Computed values

1. reaction Mo((CH3)3CN)2Cl2(g) + SiH4(g) → Mo(s) + 2 CH3C(CH2)CH3(g) + SiCl2(g) + 3 H2(g) + N2(g): ωB97M(2) with measured sublimation enthalpies (remark: the same calculation in ωB97M-V missed its lab check) ΔH(298 K) of reaction 1.74 eV
2. reaction Pt(CH3)3Cp(g) + 2 HCHO(g) → Pt(s) + 4 C2H2(g) + 2 CO(g) + 5 H2(g): ωB97M(2) with measured sublimation enthalpies (remark: the same calculation in ωB97M-V missed its lab check) ΔH(298 K) of reaction 7.57 eV
3. the reaction IrCp(CO)2(g) + 29/2 O3(g) → Ir(s) + 7 CO2(g) + 29/2 O2(g) + 5/2 H2O(g): CCSD(T) with measured sublimation enthalpies ΔH(298 K) of reaction -55.35 eV
4. reaction CuI(g) → Cu(s) + 1/2 I2(g): ωB97M-V with measured sublimation enthalpies (remark: this method missed its lab check) ΔH(298 K) of reaction -1.33 eV
5. reaction WCl6(g) + 2 NH3(g) → W(s) + N2(g) + 6 HCl(g): ωB97M-V with measured sublimation enthalpies (remark: this method missed its lab check) ΔH(298 K) of reaction 0.65 eV